Simulation summary

atomic H on the (111) facet of Al3Sc terminated by both Al and Sc, precovered with 8.6 CH3 per square nanometre, periodic surface cell of 1.16 square nanometres | rev-vdW-DF2 | minimum adsorbate–surface H–Al distance: 1.72 angstrom | minimum adsorbate–surface H–Sc distance: 2.00 angstrom